Randomly placed Cr atoms on Ti sites in TiSi2 in Fddd (11.9 per 100 lattice sites, or 36% of the Ti sites, begun with parallel moments) was studied in PBEsol, where its typical nearest-neighbour Cr–Cr separation equals 3.14 angstrom, its typical shortest Cr–Ti distance for each Cr atom equals 3.10 angstrom, its typical shortest Cr–Si distance for each Cr atom equals 2.44 angstrom, its typical nearest-neighbour Ti–Ti separation equals 3.09 angstrom, its typical shortest Ti–Si distance for each Ti atom equals 2.50 angstrom and its typical nearest-neighbour Si–Si separation equals 2.46 angstrom.